Computed values

HSE06 ΔSCF on r2SCAN+rVV10 geometries predicts that a surface Hf atom (bonded to 6 O, and to As of the adsorbate; 1.1 Å below the adsorbate-free surface's top heavy atom) beside intact adsorbed AsH3 on surface-hydroxylated m-HfO$_2$(001) (7.6 OH_br/nm²) (θ = 0.95 nm⁻²) (remark: its lab check passed, but had no case like this; less sure for a transition metal in a compound) has a Hf 4f7/2 binding energy shift relative to the substrate peak of -0.05 eV.